PET-OMat-S (machine-learned potential) run on YbB12 in Fm-3m, on the lattice of PuB12 finished: lowest optical phonon at the zone centre (negative if imaginary) = 156.8 cm⁻¹
rMS-RPBEl run on tetragonal V₅W₂Cr in I4/mmm, #139 finished: density of states within about 0.2 eV of the Fermi level = 1.133 states/eV per atom
DFT-r2SCAN run on rhombohedral Ba₂Pd₆GaAs in R3̄m, #166, -1% uniaxial strain along [0001] finished: volume = 21.8 Å³/atom
DFT-PBEsol run on hexagonal La₃O₈ in P6̄2m, #189 finished: density of states within about 0.4 eV of the Fermi level = 1.397 states/eV per atom, elastic constant C11 = 95.68 GPa, elastic constant C12 = 95.19 GPa, elastic constant C13 = 9.44 GPa, elastic constant C33 = 208.6 GPa, elastic constant C44 = 1.21 GPa
DFT-r2SCAN run on monoclinic Sn₂Ta₂O₇ in C2/m, #12, +2% biaxial strain in the (001) plane finished: hole mass (harmonic mean over directions) = 0.957 m_e, energy relative to the unstrained cell = 4.715 meV/atom, mean in-plane stress, positive in tension = 2.830 GPa
mBEEF run on MgTiCl6 in P-3 (remark: doubtful: it includes the strain energy of another functional's geometry) finished: formation energy = -1.85 eV/atom
DFT-PBEsol run on tetragonal CoNiP in P4/nmm, #129, -1.5% biaxial strain in the (100) plane (remark: doubtful: the average over energy may be far from the value at the Fermi level itself, and can even change the other way) finished: density of states within about 0.2 eV of the Fermi level = 0.204 states/eV per atom
SevenNet-0 (machine-learned potential) run on tetragonal ScRu₂GeSi in I4mm, #107 finished: shear modulus (Hill average) = 30.41 GPa, Young's modulus (Hill average) = 85.51 GPa, elastic constant C11 = 204.1 GPa, elastic constant C12 = 120.1 GPa, elastic constant C13 = 124.0 GPa, elastic constant C33 = 217.9 GPa
SCAN+rVV10 run on Ti6RhCu in I4/mmm finished: density of states within about 0.2 eV of the Fermi level = 0.945 states/eV per atom
optB88-vdW run on orthorhombic SnMoS₄ in Pmma, #51 finished: calculated band gap = 0.00 eV
DFT-HSE06 run on tetragonal MgLi₂GeS₄ in I4̄2m, #121, on the lattice of MgLi2SnS4 finished: calculated band gap = 3.60 eV
HSE06+D3(BJ) run on monoclinic XeC₂O₄F₂ in C2/m, #12 finished: calculated smallest direct gap = 4.923 eV
PBEsol+D3 run on orthorhombic strontium peroxide (SrO₂) in Pnma, #62, at 10 GPa finished: calculated band gap = 3.58 eV
DFT-PBEsol run on orthorhombic YInMn₂O₇ in Imma, #74 finished: shear modulus (Hill average) = 103.5 GPa, Young's modulus (Hill average) = 267.3 GPa, largest spin moment on one atom = 2.570 μB, Poisson's ratio (Hill average) = 0.291, longitudinal speed of sound in a polycrystal = 7.623 km/s, transverse speed of sound in a polycrystal = 4.139 km/s
DFT-r2SCAN run on orthorhombic OsGa₂ in Fddd, #70 finished: elastic Debye temperature = 396.2 K
MACE-MPA-0 (machine-learned potential) run on tetragonal Hf₄Ru₅In in P4/mmm, #123 finished: elastic constant C44 = 83.37 GPa, Poisson's ratio (Hill average) = 0.284, longitudinal speed of sound in a polycrystal = 4.902 km/s, transverse speed of sound in a polycrystal = 2.692 km/s, elastic Debye temperature = 347.4 K
DFT-PBEsol run on cubic NaCaSb in F4̄3m, #216 finished: volume = 32.5 Å³/atom
DFT-r2SCAN run on monoclinic ZnSn₂HgSe₄ in P2/m, #10 finished: calculated band gap = 0.00 eV
DFT-PBEsol run on orthorhombic BaAg₂MnSe₄ in I222, #23 finished: formation energy = -0.63 eV/atom
DFT-r2SCAN run on orthorhombic silver dicyanamide (AgC₂N₃) in Pnma, #62, +3% biaxial strain in the (001) plane finished: mean electron effective mass = 0.70 m_e
HSEsol run on tetragonal Mn₆GaGe in P4/mmm, #123, -1% biaxial strain in the (100) plane (remark: doubtful) finished: volume = 15.4 Å³/atom
DFT-PBEsol run on tetragonal MnNi₂Al₃ in P4/mmm, #123 finished: reflectance at 589 nm = 49.61 %, refractive index at 589 nm = 2.466, extinction coefficient at 589 nm = 2.750, refractive index at 193 nm = 1.799, extinction coefficient at 193 nm = 2.401
MS-B86bl run on Co3RhAl4 in Im-3m finished: density of states within about 0.2 eV of the Fermi level = 0.384 states/eV per atom
SevenNet-l3i5 (machine-learned potential) run on orthorhombic Cu₂HgSnTe₄ in Ama2, #40 finished: formation energy = -0.16 eV/atom
SevenNet-l3i5 (machine-learned potential) run on FeIn2SnO6 in R3 finished: bulk modulus = 136 GPa
TM run on tetragonal TiRh in P4/mmm, #123 (remark: doubtful: the average over energy may be far from the value at the Fermi level itself, and can even change the other way) finished: density of states within about 0.2 eV of the Fermi level = 1.221 states/eV per atom
DFT-r2SCAN run on triclinic Ca₂CrP₃ in P1̄, #2 finished: density of states within about 0.4 eV of the Fermi level = 0.383 states/eV per atom
DFT-PBEsol run on tetragonal MnNiP in P4/nmm, #129 finished: density of states within about 0.2 eV of the Fermi level = 0.525 states/eV per atom, spin polarisation near the Fermi level = -71.94 %, largest spin moment on one atom = 2.106 μB, magnetocrystalline anisotropy (positive for an easy axis) = -0.089 meV/atom, magnetocrystalline anisotropy per volume (positive for an easy axis) = -1.290 MJ/m³, orbital moment of the most magnetic element = 0.006 μB
DFT-PBEsol run on rhombohedral Hf₄Co₂Cu in R3̄m, #166 finished: density of states within about 0.2 eV of the Fermi level = 1.018 states/eV per atom
MACE-MPA-0 (machine-learned potential) run on tetragonal zinc metastannate (ZnSnO₃) in P4/mbm, #127 finished: elastic constant C11 = 206.6 GPa, elastic constant C12 = 138.1 GPa, elastic constant C13 = 108.1 GPa, elastic constant C33 = 421.7 GPa, elastic constant C44 = -1013 GPa
DFT-PBEsol run on monoclinic Li₂FeBr₅ in Cm, #8 finished: volume = 26.5 Å³/atom
DFT-r2SCAN run on monoclinic Cd₂Zr₃O₈ in C2/m, #12, +1.5% biaxial strain in the (010) plane, other dimensions held finished: energy relative to the unstrained cell = 4.948 meV/atom, mean in-plane stress, positive in tension = 3.914 GPa